Computed values

r2SCAN+U run on Rb5LiNiSi2O8 (#15) finished: frequency of the highest phonon mode = 984 cm-1, highest Γ-point LO phonon wavenumber = 984 cm-1, mean phonon frequency = 344 cm-1, Debye temperature from the first moment of the phonon density of states = 659 K, width of the widest forbidden frequency range between phonon bands = 144 cm-1, zero-point vibrational energy (ZPVE) = 63.9 meV per atom
PBEsol+SOC run on TaW (Fd-3m) finished: superconducting energy gap = 0.017 meV, λL = 29 nm, coherence length = 6100 nm, phonon-enhanced Sommerfeld coefficient = 5.1 mJ/(K² mol of formula units), DOS at EF summed over both spin channels = 0.80 per eV per atom, plasma frequency = 7.8 eV